6H-BN (P63mc) | r2SCAN+rVV10, without spin-orbit coupling, over all directions | mean electron effective mass: 0.63 electron masses
InS3Sb2Se3(001) slab (P2/m) | r2SCAN+rVV10 | work function: 6.05 eV
C3CaNa (I2_13) | DFT-r2SCAN | volume: 15.6 Å³ per atom
AsGeNb(001) slab (P4/nmm), slab: large | BEEF-vdW, on RPBE's structures | adsorption energy of H by BEEF-vdW: 0.07 eV
C4NTa5 (I4/m) | DFT-r2SCAN | bulk modulus: 331 GPa
Hf5ZrS8 (Pm), (10-1) surface | BEEF-vdW, on RPBE's structures | adsorption energy of H by BEEF-vdW: -1.29 eV
Pt3Th (P6_3/mmc) | DFT-r2SCAN | density: 18.01 g/cm³ | energy above competing phases: 14 meV/atom | cohesive energy: 6.89 eV/atom | states at Fermi level: 0.29 per eV per atom
Ba2IrTaO6 (Fm-3m) | DFT-HSE06 | formation energy: -2.52 eV per atom
C5TaW4 (Amm2) | DFT-r2SCAN | shear modulus: 258 GPa | Young's modulus: 631 GPa
FeTi5Sn2O16 (C2/m) | r2SCAN+U | formation energy: -2.68 eV per atom
GeO6SiTi (P321) | DFT-HSE06 | calculated band gap: 4.19 eV
K3O8Ta (I-42m) | PBE0 | net magnetic moment: 0.00 μB per atom
CoBO3 (R-3c) | DFT-r2SCAN | shear modulus: 162 GPa | Young's modulus: 397 GPa
Ga2O5S2SrY2 (I4/mmm) | DD-RSH-CAM with spin-orbit coupling | calculated excess of the least direct gap over the band gap by DD-RSH-CAM: 0.00 eV
HfO4Ti(001) slab (C2/m), on: cation | DFT-r2SCAN | adsorption energy of H2O on a metal or metalloid ion: -0.85 eV | adsorption energy of NH3 on a metal or metalloid ion: -1.12 eV | adsorption energy of H2O on a metal or metalloid ion less that of NH3: 0.27 eV
GaSbSe2Zr2(001) slab (P-4m2) | DFT-r2SCAN | work function: 4.68 eV
Cu3O4Sr(001) slab (Cmmm) | DFT-r2SCAN | ionization potential: 2.19 eV
Ca2O6Rb3Sb(10-1) slab (C2/m) | DFT-r2SCAN | ionization potential: 3.44 eV
BaCs2O4Si (P2_1/c) | DFT-r2SCAN | formation energy: -2.63 eV per atom
Cu4Ga2GeS8Zn(102) slab (P-42m) | r2SCAN+rVV10 | surface energy: 0.79 J/m²
Mg2O4Pd (Imma) | DFT-r2SCAN | formation energy: -1.94 eV per atom
MoS4Te2Ti2 (P6_3/mmc) | r2SCAN+rVV10 | density: 4.98 g/cm³ | energy above competing phases: 35 meV/atom | cohesive energy: 4.79 eV/atom | states at Fermi level: 0.22 per eV per atom
O6OsTi2 (P4_2/mnm) | DFT-r2SCAN | formation energy: -2.52 eV per atom
SrSnAs2 (I4/mcm) | r2SCAN+rVV10 | bulk modulus: 48 GPa